First-principles data

Within PBEsol+D3(BJ), Ag3Cs3P2 [R-3m] is found to have an electron effective mass m* of 0.45 mₑ.
Within HISS, Au3RhHf2 [P4mm] is found to have a theoretical band gap of 0.0 eV.
Within r2SCAN+D4, S substituting for Te (S(Te)) in Sb2Se2Te [R-3m] (1/7 substitution) is found to have a ΔE_sub of -0.2 eV.
Within N12, TlRbC2O6 [R-3] (remark: doubtful) is found to have a theoretical widest DOS gap near the Fermi level E_F of 2.083 eV.